DFT results

OH-terminated α-cristobalite SiO2(101) bearing 4.9 single Si–OH groups per square nanometer, Sr atom (bonded to 10 C, and to 3 O of the surface) of intact adsorbed SrCp2, adsorbate coverage of 0.61 per nm² by r²SCAN ΔSCF on r²SCAN+rVV10 geometries (remark: its lab check passed, but had no case like this; its calibration, in a metal, may not carry over) => Sr 3d5/2 binding energy (referenced to the vacuum level of the adsorbate-free surface, calibrated to one measured line) 138.32 eV